Simulation summary

HSE06 predicts that Be6GeO8 in I-42m has a calculated VBM–CBM gap of 6.88 eV.
r2SCAN predicts that CoB in Pnma has a magnetization M of 0.00 μB/atom.
r2SCAN+rVV10 gives Sc₃Sb₂S in No. 164 a middle principal plasma frequency normalised by the highest of 1, an integrated solar absorptance A_sol of an optically flat surface of 55 %, a luminous transmittance in daylight (10 nm film) of 33 %, a localized surface plasmon resonance quality factor −ε1/ε2 at 1550 nm of 0.25, a reflectivity at 1550 nm of 64 % and a polarization-dependent reflectance difference (1550 nm) of 4 points.
r2SCAN predicts that the (201) surface of Tb2InGe2 in P4/mbm has a vacuum work function of 3.86 eV.
HSE06 gives Ga₁₁O₁₅N in No. 1 an E_f of -1.81 eV per atom.
r2SCAN+rVV10 gives lithium lanthanum selenide (Li₆La₄Se₇) in No. 166 a magnetization M of 0.00 μB/atom.
r2SCAN+D3 predicts that NaBaAsTe₃ in No. 147 has a G-modulus of 7 GPa and a Young's modulus E of 20 GPa.
r2SCAN gives Tc3O8 in Pmma an E_f of -1.51 eV per atom.
r2SCAN gives intermetallic Sc₄Mo₃ in No. 148 a magnetization M of 0.00 μB/atom.
r2SCAN gives Mg2OSe in Pmmn a calculated VBM–CBM gap of 3.35 eV.
r2SCAN+rVV10 with independent particles and HSE06's gap, where absorption reaches 1 per μm gives Al₂Te₃ (aluminum telluride) in No. 44 (remark: 0.46 eV above the gap) a photon energy at α = 1 × 10⁴ cm⁻¹ of 2.15 eV.
r2SCAN predicts that Ca₄Tb₂Pb₂CO in No. 123 has a V/N of 23.4 A^3/atom.
r2SCAN gives CoZnIn2 in P42/mnm a G-modulus of 51 GPa and a Young's modulus E of 130 GPa.
r2SCAN predicts that the (0 1 0) surface of ruthenium beryllium silicide (RuBeSi) in No. 43 has a surface energy γ of 2.28 J m⁻².
r2SCAN+rVV10 gives Hg4Sb2ONF12 in F-43m an E_f of -1.80 eV per atom.
r2SCAN gives Sr₆ScGa(BO₃)₆ in No. 148 a magnetization M of 0.00 μB/atom.
r2SCAN+rVV10 predicts that Pb₃Ge₁₀Te₁₀S₃ in No. 146 has a G-modulus of 21 GPa and a Young's modulus E of 52 GPa.
PBEsol, from the Fermi surface predicts that hafnium rhenium boride (Hf₂ReB₂) in No. 127 has a mean free-carrier plasma frequency ωpl of 3.98 eV.
HSE06 predicts that yttrium aluminum hydride (YAlH₆) in No. 166 has a calculated smallest direct gap of 3.77 eV.
anisotropic Eliashberg theory in r2SCAN gives niobium molybdenum boride (Nb₃Mo₂B₁₂) in No. 166 (spin-orbit: if heavy) a r2SCAN superconducting critical temperature from the anisotropic Eliashberg equations with any spin–orbit coupling (SOC) correction applied of 3.3 K.
r2SCAN+rVV10 gives Y₄Ta₂₀Bi₄Sb₇O₄ in No. 10 a magnetization M of 0.00 μB/atom.
r2SCAN gives LiAlSiS₄ in No. 23 a V/N of 22.7 A^3/atom.
r2SCAN predicts that lead hafnium titanium oxide (Pb₂HfTiO₆) in No. 146 has an E_f of -2.62 eV per atom.
r2SCAN gives InN in P63mc a V/N of 15.6 A^3/atom.
HSE06 predicts that Pb₃BiAuSeS₄ in No. 8 has a calculated smallest direct gap of 1.23 eV.
r2SCAN predicts that the (1 0 1) surface of intermetallic Mg₂Ga in No. 62 has a surface energy γ of 0.78 J m⁻².
r2SCAN predicts that vanadium rhenium boride (VReB₂) in No. 38 has an E_f of -0.62 eV per atom.
r2SCAN gives potassium copper selenide (KCuSe₄) in No. 198 a G-modulus of 4 GPa and a Young's modulus E of 11 GPa.
r2SCAN+rVV10 gives Er4HfAs2Se2S in Immm a ρ of 9.12 g/cc, a ΔE vs. competing phases of 84 meV atom⁻¹ and a Fermi-level density of states of 0.38 per eV per atom.
Boltzmann equation in PET-MAD, on a structure that the potential relaxed and DFT didn't gives ZnAlON in No. 156 (temperature: 300, grain: 20) an average lattice thermal conductivity at 300 K for a grain size of 20 nm (BTE, machine-learning potential) of 10.59 W/m·K.
r2SCAN gives NiAl2 in Fm-3m a magnetization M of 0.00 μB/atom.
r2SCAN gives the (0 0 1) surface of ordered Cd₀.₅Zn₀.₅S₂ in No. 14 a surface energy γ of 0.31 J m⁻².